Crystal	Space group	System	Functional	Result
Cd6S3SeTe2	P3m1	Mn substituting for Cd (site 6 of 6), 1 in 18	PBEsol	a-axis length 4.285 Å; lattice parameter c 21.09 Å; ⟨d_NN⟩ (dopant site, 4-fold coordination) 2.473 Å; per-atom volume change ΔV/V_0 -0.902 %
ordered Cd0.5Zn0.5Te (11-20)	#160	film 4.5 angstroms in thickness	PBE	specific surface energy 0.16 J m⁻²